amorphous 2:3:1 indium-gallium-zinc oxide, Ga atom (bonded to 4 O; 3.60 Å from the defect) at an O vacancy holding one H (charge +1; as H on metal; the missing O was bonded to 1 In and 2 Ga; nearest metals Ga at 1.7 Å, In at 2.0 Å, Ga at 2.8 Å, Ga at 2.9 Å and Ga at 3.3 Å) / LAK on r2SCAN geometries (remark: such values missed their lab check; a learned potential made the glass) / ⁷¹Ga C_Q 21.5 MHz